Simulation summary

LiBiO3 (space group R-3)
functional: HSE06@PBE
calculated band-gap energy: 2.5 eV
observed: LiBiO3 (Pccn): optical gap 1.7 eV (diffuse reflectance)